Calculated properties

Compound & Space group & Method & Result \\
\hline
LaCuZn$_{3}$ & Cmcm, no. 63 & r2SCAN meta-GGA & mean Bader charge (La) 1.51 e; mean Bader charge (Cu) -0.64 e; mean Bader charge (Zn) -0.29 e \\
Ba$_{3}$ThTe$_{7}$ & Imm2, no. 44 & r²SCAN+rVV10 & formation energy -1.56 eV per atom \\